DFT results

1. BeZn₃SeTe₃ (space group Cm): GGA-PBEsol effective mass of electrons 0.15 mₑ
2. NbSeSI₂ (space group P1̄): rVV10 (remark: doubtful) effective mass of electrons 1.19 mₑ
3. Mg₃HfZr₂N₆ (space group C2/m): GGA-PBEsol (remark: doubtful) effective mass of electrons 0.34 mₑ
4. Na₄H₈InBO₈Cl₂ (space group P4̄m2): r²SCAN effective mass of electrons 0.53 mₑ